Simulation summary

At the r²SCAN level, Se substituting for S at the I2 intrinsic stacking fault on (0001) in cadmium(II) sulfide (CdS) (P6_3mc, No. 186) (in the q = 0 charge state) (remark: not checked against measurements) shows a segregation energy at the site closest to the fault plane (negative = bound) of -0.009 eV and a Δγ per 1% of sites (dilute random solution estimate) of -0.1 mJ/m².